Simulation summary

## vacant Si site near the SiO2/Si(001) interface (structural model 3), 3.3 Å into Si from interface 2, 4-fold Si-coordinated site
HISS results
remark: one site in one model; a metastable level in HSE06; the defect moves or rebonds away from this site; a nearby site is lower; a lower state of another sort isn't counted; includes a wider rearrangement of the stack; the same calculation in HSE06 missed its lab check
transition level above valence band of Si (+1/0): 1.41 eV